DFT results

Calculations on V2TiC2 [C2/m, No. 12] with PBEsol+DMFT yield a theoretical band gap of 0.0 eV.
With HISS, we obtain for AgZnZrHf [P4mm, No. 99] (with the lattice vectors of HfZrAuAg) a theoretical band gap of 0.0 eV.
With rVV10, we obtain for AlGa2ScN4 [Pmm2, No. 25] a theoretical band gap of 2.5 eV.
Calculations on Ir2ZnGe [P4/mmm] with HSE06 yield a theoretical band gap of 0.0 eV.
Calculations on InScYN3 [Imm2, No. 44] (under biaxial strain of -1% in the (001) plane) with HSE06 yield a theoretical band gap of 2.2 eV.
With HSEsol, we obtain for IrRu3Hf2Y2 [I4mm, No. 107] a theoretical band gap of 0.0 eV.
Calculations on RbNaCdTe2 [I-4m2] with TASK yield a theoretical band gap of 2.4 eV.
Calculations on AlCoVLi [F-43m, No. 216] with HSE06 yield a theoretical band gap of 0.9 eV.
With HSE06, we obtain for CuKCl2 [R-3m, No. 166] (under biaxial strain of +2% in the (0001) plane) a theoretical band gap of 4.8 eV.
Calculations on ThK2Br6 [P-31m, No. 162] (uniaxially strained by +2% along [11-20]) with rev-vdW-DF2 yield a theoretical band gap of 4.0 eV.
With HSE06, we obtain for SnIn2GeTe4 [P2/m, No. 10] a theoretical band gap of 0.0 eV.
Calculations on NaHf2N3 [P-3m1] (-0.5% biaxial strain in the (0001) plane) with M06 yield a theoretical band gap of 3.8 eV.
Calculations on Hg2Cu4SiGeS8 [Pm, No. 6] (uniaxially strained by -0.5% along [100]) with PBEsol yield a theoretical band gap of 0.3 eV.
With HSE06, we obtain for Pb2ZnS3 [Immm] a theoretical band gap of 0.6 eV.
With r2SCAN+SOC, we obtain for ordered Ta0.5Nb0.5Mo2 [P-3m1, No. 164] a theoretical band gap of 0.0 eV.
With WC, we obtain for Sr2SbAsH2 [Pm] a theoretical band gap of 0.2 eV.
With HSE06, we obtain for PbSnHgMgP4 [I-4, No. 82] a theoretical band gap of 0.8 eV.
With r2SCAN, we obtain for YAgSSe [Cmm2] a theoretical band gap of 1.3 eV.
With HISS, we obtain for Al3Ag4 [Immm, No. 71] (under biaxial strain of -2% in the (001) plane) a theoretical band gap of 0.0 eV.
Calculations on Pb3SeTe2 [P-3m1] with PBE0 yield a theoretical band gap of 1.6 eV.
With DD-r2SCANH, we obtain for Rb2NaInI4 [P2/m] a theoretical band gap of 4.5 eV.
Calculations on SrB2C2 [I4/mcm, No. 140] with rSCAN yield a theoretical band gap of 0.5 eV.
Calculations on K2TlAsCl6 [R3] with DD-RSH-CAM yield a theoretical band gap of 4.1 eV.
With r2SCAN+SOC, we obtain for Sc4AsSbBi2 [P2/m, No. 10] a theoretical band gap of 0.0 eV.